Calculated properties

LAK on r²SCAN geometries run on low-density a-InGaZnO4 model with ρ = 5.53 g·cm⁻³, O atom (bonded to 1 In, 1 Ga and 2 Zn; 3.15 Å from the defect) at interstitial H (charge +1; as a hydroxyl; nearest metals In at 2.6 Å, In at 2.6 Å, Zn at 2.8 Å, Ga at 3.0 Å and Ga at 3.0 Å) (remark: such values missed their lab check; a learned potential made the glass) finished: ¹⁷O QCC (C_Q) = -2.15 MHz
r²SCAN+rVV10 run on a-SiO2 (4.1 OH/nm²), (cyclopentadienyl)tris(dimethylamido)hafnium adsorbed on a full inhibitor layer of benzotriazole (bound by benzotriazole + OH* → C6H4N3* + H2O; 2.1 per nm²), A = 1.45 nm² per cell (remark: not checked against measurements; one patch of a glass that a learned potential made; the slab has a lower form) finished: molecular adsorption energy (negative if bound) = -0.98 eV